DFT results

compound & space group & case & theory & remark & result \\
\hline
the gas-phase ion-pair formation e⁻ + TaCl4(dmp) → TaCl3(dmp)⁺ + Cl⁻ + e⁻ & - & dmp: 3-dimethylaminopropyl & PBE0-D3(BJ)//ωB97X-D3(BJ) & not checked against measurements & thermochemical threshold energy at 0 K 6.28 eV \\
otherwise H-covered Si(001)-2×1 & - & reaction C2H4(g) → C2H4* (addition to dangling bonds; one C atom bonds to each site) at the two atoms of one dimer (bare Ge and bare Ge), 2.36 nm² cell & transition-state theory on ωB97M-V//r2SCAN+rVV10 with a CCSD(T) cluster correction & r2SCAN+rVV10 missed its lab check on barriers & log10 of the rate constant of crossing the barrier in s⁻¹ (from the adsorbed state, 800 °C) 10.2; log10 of the rate constant of crossing the barrier in s⁻¹ (from the adsorbed state, 1000 °C) 10.5 \\
Ti5Si3 & P63/mcm & Ni migration by the vacancy mechanism, on Ti's site, paired with a vacancy of Ti, rich limits set by the pure elements or spontaneous vacancies, ignoring other compounds & DFT-r2SCAN & this method missed its lab check; a lower electronic state may exist; diffusion in real samples may be far faster & activation energy of diffusion with equilibrium vacancies (Ti-rich) 5.29 eV; activation energy of diffusion with equilibrium vacancies (Si-rich) 3.99 eV \\
single Cu atom on freestanding 1T-SnS$_{2}$ monolayer with one S vacancy in the top S layer & - & transition-state structure for through-plane migration across the sheet & r2SCAN+rVV10 & - & height above the sheet's mid-plane 0.44 Å; Bader charge of Cu 0.09 e; Hirshfeld moment of Cu 0.11 μB; net spin moment 1 μB; shortest Cu-S distance 2.39 Å; shortest Cu-Sn distance 2.41 Å \\
reaction MoOCl4(g) → Mo(s) + 2 Cl2(g) + 1/2 O2(g) & - & - & ωB97M(2) with measured sublimation enthalpies & the same calculation in ωB97M-V missed its lab check & reaction enthalpy at 298 K 6.05 eV \\
am-In$_{2}$O$_{3}$ & - & O atom (bonded to 4 In; 3.77 Å from the defect) at interstitial H (charge +1; as a hydroxyl; nearest metals In at 2.9 Å, In at 2.9 Å, In at 2.9 Å, In at 3.1 Å and In at 3.1 Å) & LAK on r2SCAN geometries & such values missed their lab check; a learned potential made the glass & quadrupole coupling C_Q of ¹⁷O 0.98 MHz \\
Al replacing Hf in the Pt(111)/m-HfO$_{2}$(010)/Pt(111) MIM stack & - & in the m-HfO$_{2}$ dielectric, 3.1 Å from the terminating plane of the electrode at interface 1, first shell of 7 O, density per area 9.4×10¹³ cm⁻² & DFT-PBEsol & one site in one model; the defect moves or rebonds away from this site & number of Bader electrons that the electrode gains from the defect -0.44; Bader charge of the Al atom 2.53 e \\
bare tungsten(110) & - & reaction Mo(cht)(CO)3 → C10H7MoO3* + H* (by C-H scission; Mo(cht)(CO)3 = tricarbonyl(cycloheptatriene)molybdenum) at a full inhibitor layer of acetylacetone (enol) (bound by Hacac → C5H7O2* + ½ H2; 2.7 per nm²), less one molecule per cell,, surface cell area 1.48 nm², p = 10 Pa & transition-state theory on r2SCAN+rVV10 & not checked against measurements; with estimated vibrations & Arrhenius activation energy of the reaction from the adsorbed state (250 °C) 0.50 eV; log10 of the prefactor of the reaction from the adsorbed state in s⁻¹ (250 °C) 13.1; log10 of the rate constant of the reaction from the adsorbed state in s⁻¹ (250 °C) 8.3; log10 of the reverse rate constant in s⁻¹ (250 °C) 6.4; log10 of the reaction probability per collision (250 °C) 0.0 \\
CH$_{3}$N(C)CH$_{2}$CNCH on Ni(111) & - & - & rev-vdW-DF2 & - & shortest bond from adsorbate C to surface Ni 1.82 Å; shortest bond from adsorbate N to surface Ni 2.17 Å; longest C-N bond length within the adsorbate 1.46 Å; C-C bond length within the adsorbate 1.53 Å \\
amorphous In-Ga-Zn oxide (In:Ga:Zn = 5:1:6) & - & O atom (bonded to 2 In and 1 Zn; 2.49 Å from the defect) at an O vacancy holding one H (charge +1; as H on metal; the missing O was bonded to 2 In and 2 Zn; nearest metals Zn at 2.0 Å, In at 2.3 Å, Zn at 2.4 Å, In at 2.5 Å and Zn at 2.9 Å) & DFT-r2SCAN & such values missed their lab check; a learned potential made the glass & quadrupole coupling C_Q of ¹⁷O 4.41 MHz; field-gradient asymmetry η 0.42 \\
otherwise H-terminated 4H-SiC(0001) with bilayer steps & - & reaction NH3(g) → NH2* + H* (dissociative adsorption) at two neighbouring atoms of a step's edge (bare C and bare C), 2.62 nm² supercell & RPBE//r2SCAN+rVV10 & not checked against measurements & adsorption energy before reaction (negative if bound) -0.63 eV; reaction energy (from the separated reactants to the product) -2.19 eV \\
reaction Ru(chd)(CO)2* → Ru(CO)2* + chd* on Ru(0001) & - & chd: 1,3-cyclohexadiene & rev-vdW-DF2 & DFT didn't follow the whole path; the saddle is mainly another motion than the bond's breaking & Ru-C distance in the transition state (breaking bond) 2.59 Å; magnitude of the transition state's imaginary frequency (rigid slab) 96 cm-1; net Bader charge on the adsorbate in the transition state -0.71 e; zero-point correction to the forward barrier -0.11 eV \\
atomic F adsorbed on bare GaAs(110) & - & coverage 0.74 per nm² & HSE06-D3//r2SCAN+rVV10 & the same calculation in r2SCAN+rVV10 missed its lab check & adsorption energy (negative if bound) -3.53 eV; adsorption energy (against half a free F2 molecule) -2.76 eV \\
amorphous phase of In-Ga-Zn-O with 4:2:3 cation stoichiometry & - & O atom (bonded to 2 In and 2 Ga at 1.84 to 2.41 Å), defect-free, melt-quenched sample 6 & r2SCAN with semicore states & such values missed their lab check; a learned potential made the glass & quadrupole coupling C_Q of ¹⁷O 2.46 MHz \\
amorphous gallium zinc oxide with an atomic Ga:Zn ratio of 5:1 & - & O atom (bonded to 3 Ga at 1.85 to 1.93 Å), defect-free, melt-quenched sample 1 & LAK on r2SCAN geometries & such values missed their lab check; a learned potential made the glass & quadrupole coupling C_Q of ¹⁷O 5.22 MHz \\
diamond cubic Si & Fd-3m & Al on Si's site next to a vacancy of Si, charge -2, spin 1/2, about C2h symmetry, nucleus: Si with 4 Si at 2.34 to 2.37 Å, 2.36 Å from the atom with the most spin, mean of 4 alike & DFT-HSE06 & the isotropic part lacks core polarization & principal ²⁹Si hyperfine value (smallest in size) -0.17 MHz; principal ²⁹Si hyperfine value (middle in size) -0.69 MHz; principal ²⁹Si hyperfine value (largest in size) -8.60 MHz \\